TiTaNb2Co12 (R3m), neutral Ti-on-Co antisite (next to 8 Co, 3 Nb and 1 Ti), 48-atom cell, from the pure elements / r2SCAN (remark: doubtful: the cells may differ in a second way, such as a distortion that only some of them made, so their differences needn't come from the stated change) / defect formation energy: 0.26 eV
Ta2O5 (Pbam), neutral O vacancy (site 1 of 3), 28-atom cell, O-rich / LAK (remark: doubtful: it includes the strain energy of another functional's geometry) / defect formation energy: 6.19 eV
In6NPAs4 (C2, monoclinic), P_As^{0} defect (site 2 of 4), 36-atom simulation cell, with respect to the elemental phases / r2SCAN / defect formation energy: 0.05 eV
CdSiAs2 (P-4m2, tetragonal), Cd_As^{0} defect, 32-atom simulation cell, with respect to the elemental phases / HSE06 (remark: doubtful: it includes the strain energy of another functional's geometry) / defect formation energy: 1.45 eV
Au2Cu4Sn3Bi3 (P3m1, trigonal), B_i^{0} defect, 36-atom simulation cell, with respect to the elemental phases / PBEsol (remark: doubtful) / defect formation energy: 2.25 eV
SrPdTe (P63/mmc), neutral Pd vacancy, 24-atom cell, from the pure elements / HSE06 (remark: doubtful: it includes the strain energy of another functional's geometry) / defect formation energy: 0.50 eV
Ga6AlSb7 (Cm), neutral Sb vacancy (site 2 of 7), 42-atom cell, from the pure elements / SevenNet-0+D3(BJ) (machine-learned potential) / defect formation energy: 1.94 eV
Sc3Pd12Sb (P4/mmm, tetragonal), C_i^{0} defect, 32-atom simulation cell, with respect to the elemental phases / SG4 (remark: doubtful: it includes the strain energy of another functional's geometry) / defect formation energy: 1.26 eV
Ni2Cu4Al9 (P-3m1, trigonal), Al_Cu^{0} defect (next to 8 Al and 3 Cu), 45-atom simulation cell, with respect to the elemental phases / MACE-MPA-0 (machine-learned potential) / defect formation energy: 1.40 eV
Y3Ir2NiAl3 (P31m), neutral Y vacancy, 27-atom cell, from the pure elements / vdW-DF-cx (remark: doubtful: it includes the strain energy of another functional's geometry) / defect formation energy: 4.05 eV
BaMgAg (P4/nmm, tetragonal), v_Ag^{0} defect, 24-atom simulation cell, with respect to the elemental phases / r2SCAN+D4 (remark: doubtful: it includes the strain energy of another functional's geometry) / defect formation energy: 0.82 eV
K3ZrNb2O9 (P-3m1, trigonal), N_i^{0} defect, 30-atom simulation cell, with respect to the elemental phases / PBEsol / defect formation energy: 1.26 eV